DFT results

compound & symmetry & system & method & remark & result \\
\hline
Mo & Im-3m & Ag migration by the vacancy mechanism, path: the lowest for long-range travel, on Mo's site, paired with a vacancy of Mo & DFT-PBEsol & this method missed its lab check & migration volume ΔVm = ∂Em/∂P 0.2 Å^3; dE_m/dε for in-plane biaxial strain, (110) plane (ε > 0 in tension, min. over orientations) -59 meV/%; dE_m/dε for in-plane biaxial strain, (110) plane (ε > 0 in tension, max. over orientations) 65 meV/%; minimum strain derivative of the migration barrier over orientations, uniaxial stress along [100] (tensile strain positive) -7 meV/%; maximum strain derivative of the migration barrier over orientations, uniaxial stress along [100] (tensile strain positive) 8 meV/% \\
nickel disilicide & Fm-3m, #225 & freestanding (111) thin film (t = 0.62 nm), 6 atomic planes, both sides ending in Si 0.78 Å above the adjacent Ni plane as cut, ordered F overlayer adsorbed on the upper side at 8 atoms nm⁻², current in the [1-21] direction at 300 K & RPBE on rescaled r2SCAN geometries & not checked against measurements & ballistic conductance per unit width at E − EF = -0.2 eV 7.27 G₀/nm; ballistic conductance per unit width at E − EF = -0.1 eV 6.84 G₀/nm; ballistic conductance per unit width at E − EF = +0.1 eV 3.91 G₀/nm; ballistic conductance per unit width at E − EF = +0.2 eV 3.52 G₀/nm \\
the reaction CH3I* → CH3* + I* on N/Ti-terminated TiN(100) & - & - & rev-vdW-DF2 & this method missed its lab check & forward activation barrier from the adsorbed reactant 0.29 eV; apparent activation energy relative to the gas-phase reactant -0.24 eV \\
gas-phase reaction Ti(OMe)3(OiPr) → TiH(OMe)3 + Me2CO & - & - & PBE0-D3(BJ) & - & modulus of the imaginary harmonic frequency of the transition structure 110 cm^-1; r‡(C···H), breaking 2.150 angstrom; r‡(Ti···O), breaking 2.339 angstrom; TS Ti-H bond distance (bond being made) 1.744 angstrom \\